The point defect Nb_Si in β-Si3N4 (spin-polarized, total moment 1 μB at charge state 0 and 2 μB at charge state -1) was studied in r2SCAN + one-dimensional multiphonon theory with HSE06 coupling (remark: from an extrapolated curve; other routes probably dominate; such values missed their lab check badly, and real capture can be far faster), where its direct multiphonon electron capture cross-section at 300 K, charge state 0 equals 1e-20 cm².
Within ωB97M-V//ωB97X-D3(BJ), e + WF2(OH) → F + WF(OH)+ + 2e (dissociative ionization, gas phase) (remark: not checked against measurements; a ground state's spin is unsure) is found to have a thermodynamic threshold energy at 0 K of 13.04 eV.
SiMe2Cl2 adsorbed on bare Si(100), with buckled dimers (p(2×2)) (coverage 0.85 per nm², reacted: split into SiC2H6Cl (on Si) and Cl (on Si), 1 Si-Cl bond opened) was studied in rev-vdW-DF2//r2SCAN+rVV10 (remark: the same calculation in r2SCAN+rVV10 missed its lab check; other products may be lower), where its reactive adsorption energy relative to the gas-phase molecule (negative = exothermic) equals -2.27 eV.
Within GGA-PBEsol, Ru_4/1T-SnS2 (monolayer) (adsorbed without reacting with the surface) (remark: the same calculation in r2SCAN+rVV10 missed its lab check; rests on an intact structure that is metastable against reacting with the surface; the flat form isn't level) is found to have an energy of the heaped or upright form less the flat-lying form of 1.84 eV.
Within RPBE//r2SCAN+rVV10, the reaction AlCl3 → AlCl2* + Cl* (dissociative adsorption) on clean Ru(0001) (lateral cell area of 1.01 nm²) (remark: r2SCAN+rVV10 missed its lab check on barriers; a barrierless path may exist) is found to have an activation energy with respect to the adsorbed reactant of 0.07 eV, an energy of the transition state above the separated reactants of -1.03 eV and a reverse reaction barrier of 0.21 eV.
SiClF on Ni/Si-terminated NiSi(111) was studied in rev-vdW-DF2 (remark: some starts fell apart, so it may be short-lived), where its shortest adsorbate-surface Si-Si bond length equals 2.37 Å, its adsorbate F–Si bond length equals 1.61 Å and its adsorbate Si–Cl bond length equals 2.08 Å.
AlH3(N(CH3)3) adsorbed on Al/Ni-terminated NiAl(110) precovered with 1.2 iPr-amd per nm² (1.64 nm² cell, iPr-amd: N,N'-diisopropylacetamidinate) was studied in rev-vdW-DF2, where its smallest bond length between Al of the adsorbate and Ni of the surface equals 2.42 Å, its shortest adsorbate-surface Al-Al bond length equals 2.83 Å, its smallest bond length between H of the adsorbate and Ni of the surface equals 1.56 Å, its adsorbate Al–N bond length equals 2.12 Å, its longest C-N bond length in the adsorbate equals 1.49 Å and its longest Al-H bond length in the adsorbate equals 1.85 Å.
the surface reaction SiH2Cl_ads → SiH2_ads + Cl_ads on tetragonal MoSi2(110) terminated by both Mo and Si atoms was studied in harmonic transition-state theory on r2SCAN+rVV10//rev-vdW-DF2 (remark: the same calculation in rev-vdW-DF2 missed its lab check on barriers), where its log10(k1/s⁻¹), forward step, T = 200 °C equals 11.8, its log10(k1/s⁻¹), forward step, T = 300 °C equals 11.9, its log10(k1/s⁻¹), forward step, T = 400 °C equals 12.0 and its log10(k_rev/s⁻¹) at 300 °C, per site at unit coverages equals 6.6.
a Ti vacancy in a stack of monoclinic HfO2(010) between TiN(001) electrodes (at a depth of 4.2 Å into the electrode from interface 1, bonded to 6 N, 9.4×10¹³ cm⁻²) was studied in GGA-PBEsol (remark: one site in one model; not checked against measurements), where its formation energy at the electrode's Fermi level (against hcp Ti) equals 3.92 eV.
An O vacancy (charge +1; the missing O was bonded to 2 Ga and 1 Zn; nearest metals Ga at 1.8 Å, Ga at 1.9 Å, Zn at 2.6 Å, Ga at 3.5 Å and Ga at 3.8 Å) in gallium zinc oxide (amorphous, 1 Ga per 1 Zn) was studied in HSE06 on r2SCAN geometries (remark: not checked against measurements; a learned potential made the glass; this form is never the stable one in HSE06), where its rms width of the whole ESR spectrum from In, Ga and H hyperfine coupling equals 56.3 mT, its standard deviation of the full EPR spectrum due to In, Ga and H hyperfine splittings excluding the largest-contributing nucleus equals 26.5 mT and its participation ratio (PR) of the spin density as a fraction of a roughly 160-atom cell equals 0.043.
One impact of a neutral 25 eV Cl atom on clean W(110) (θi = 0° from the normal, aim point 0.1 Å off the topmost W, impact parameter b = 0.10 Å (top W) and 1.48 Å (W, 2.1 Å deep), T_slab = 0 K, depth = 0 at the topmost host atom, positive downward) was studied in r2SCAN molecular dynamics (remark: one trajectory, not a mean), where its instantaneous slab kinetic energy (t = 34.3 fs) equals 11.06 eV, its instantaneous slab kinetic energy (t = 41.3 fs) equals 8.69 eV, its instantaneous slab kinetic energy (t = 83.8 fs) equals 4.86 eV and its instantaneous slab kinetic energy (t = 293.8 fs) equals 4.55 eV.
Within GGA-PBEsol, wurtzite AlN with Sc on 33.3% of the cation sites ((0001) film at +2% biaxial strain, one quasi-random Al32Sc16N48 cell, single domain) (remark: not checked against measurements) is found to have an effective d33 of a film clamped by its substrate, along the film normal of 26.54 pm/V.